Task: estimate the PBEsol on HSE06 geometries result for the point defect Mo_Al in wurtzite aluminium nitride (charge +2, spin 1/2, about Cs symmetry, nucleus: Al with 4 N at 1.86 to 1.94 Å, 3.21 Å from the atom with the most spin, mean of 2 alike) (remark: the isotropic part lacks core polarization).
Answer: isotropic ²⁷Al HFCC 21.7 MHz and ²⁷Al anisotropic hyperfine constant b (A∥ = a + 2b) 2.07 MHz

Q: What does PBEsol on HSE06 geometries give for a Si_Al-Y_Al pair in alpha-aluminium oxide in R3̄c, rhombohedral (charge 0, spin 1/2, about C3 symmetry, nucleus: Al with 6 O at 1.77 to 2.11 Å, 2.91 Å from the atom with the most spin, mean of 3 alike) (remark: this charge is never the stable one; the isotropic part lacks core polarization)?
A: The isotropic ²⁷Al HFCC is -3.69 MHz and the ²⁷Al anisotropic hyperfine constant b (A∥ = a + 2b) is 0.53 MHz.